Calculated properties

B3LYP-D4/C-PCM gives TS2 of the aqueous Sc(OH)F(H2O)-NHSc(OH)2(H2O) + F⁻ reaction (Sc–N cleavage, cluster model of ScN) (3 further explicit waters, etchant at 1 mol/L, a path on which the metal first binds the new group; at this point: Sc-N breaks and H transfer) a Sc-N bond distance (bond to the leaving group) of 2.805 angstrom and a modulus of the imaginary frequency ωi of 134 cm-1.